With r²SCAN, we obtain for HfZr₃V₄N₄ in I4mm a density of states within about 0.4 eV of the Fermi energy of 0.423 states/eV per atom.